Simulation summary

[HSE06+SOC] K2ZrGe2O7 (C2/c), holes: 900 K Seebeck coefficient when doped to 1e+18 carriers per cubic centimeter = 843 μV/K, 900 K Seebeck coefficient when doped to 1e+19 carriers per cubic centimeter = 645 μV/K, 900 K Seebeck coefficient when doped to 1e+20 carriers per cubic centimeter = 446 μV/K, 900 K Seebeck coefficient when doped to 1e+21 carriers per cubic centimeter = 251 μV/K
[r2SCAN+SOC] molybdenum(IV) telluride (P-6m2, No. 187), holes (remark: The undoped crystal's own electrons and holes change the coefficient by 10 μV/K or more up to 10¹⁹ per cm³ at 900 K, and the second set's often at heavier doping and lower temperature too. Those values hang on the gap, and on giving electrons and holes the same relaxation time. r2SCAN usually makes a gap too narrow. HSE06 gives these bands a gap of 1.25 eV): 900 K Seebeck coefficient when doped to 1e+18 carriers per cubic centimeter = 200 μV/K, 900 K Seebeck coefficient when doped to 1e+19 carriers per cubic centimeter = 486 μV/K, 900 K Seebeck coefficient when doped to 1e+20 carriers per cubic centimeter = 308 μV/K, 900 K Seebeck coefficient when doped to 1e+21 carriers per cubic centimeter = 159 μV/K
[r2SCAN+SOC] BaSc2S4 (Pnma), holes: 900 K Seebeck coefficient when doped to 1e+18 carriers per cubic centimeter = 682 μV/K, 900 K Seebeck coefficient when doped to 1e+19 carriers per cubic centimeter = 485 μV/K, 900 K Seebeck coefficient when doped to 1e+20 carriers per cubic centimeter = 292 μV/K, 900 K Seebeck coefficient when doped to 1e+21 carriers per cubic centimeter = 130 μV/K
[r2SCAN+SOC] Ba3Sr3As4P2 (P-62m), holes (remark: The undoped crystal's own electrons and holes change the coefficient by 10 μV/K or more up to 10¹⁸ per cm³ at 600 K and up to 10¹⁹ at 900 K, and the second set's often at heavier doping and lower temperature too. Those values, of which some even have their sign reversed, hang on the gap, and on giving electrons and holes the same relaxation time. r2SCAN usually makes a gap too narrow. HSE06 gives these bands a gap of 0.87 eV): 900 K Seebeck coefficient when doped to 1e+18 carriers per cubic centimeter = -223 μV/K, 900 K Seebeck coefficient when doped to 1e+19 carriers per cubic centimeter = 201 μV/K, 900 K Seebeck coefficient when doped to 1e+20 carriers per cubic centimeter = 262 μV/K, 900 K Seebeck coefficient when doped to 1e+21 carriers per cubic centimeter = 108 μV/K
[r2SCAN+SOC] RbVO2(SO4)·3H2O (P21), electrons (remark: The electrons are so heavy that they may hop rather than move in bands, which the calculation assumes): 900 K Seebeck coefficient when doped to 1e+18 carriers per cubic centimeter = -801 μV/K, 900 K Seebeck coefficient when doped to 1e+19 carriers per cubic centimeter = -602 μV/K, 900 K Seebeck coefficient when doped to 1e+20 carriers per cubic centimeter = -403 μV/K, 900 K Seebeck coefficient when doped to 1e+21 carriers per cubic centimeter = -198 μV/K
[r2SCAN+SOC] BaGeTeO6 (P-6c2, No. 188), holes: 900 K Seebeck coefficient when doped to 1e+18 carriers per cubic centimeter = 843 μV/K, 900 K Seebeck coefficient when doped to 1e+19 carriers per cubic centimeter = 645 μV/K, 900 K Seebeck coefficient when doped to 1e+20 carriers per cubic centimeter = 447 μV/K, 900 K Seebeck coefficient when doped to 1e+21 carriers per cubic centimeter = 252 μV/K
[HSE06+SOC] CdAlSbS (R3m, No. 160), holes: 900 K Seebeck coefficient when doped to 1e+18 carriers per cubic centimeter = 517 μV/K, 900 K Seebeck coefficient when doped to 1e+19 carriers per cubic centimeter = 353 μV/K, 900 K Seebeck coefficient when doped to 1e+20 carriers per cubic centimeter = 175 μV/K, 900 K Seebeck coefficient when doped to 1e+21 carriers per cubic centimeter = 75 μV/K
[r2SCAN+SOC] Ba2InO3F (P4/nmm), electrons: 900 K Seebeck coefficient when doped to 1e+18 carriers per cubic centimeter = -535 μV/K, 900 K Seebeck coefficient when doped to 1e+19 carriers per cubic centimeter = -339 μV/K, 900 K Seebeck coefficient when doped to 1e+20 carriers per cubic centimeter = -163 μV/K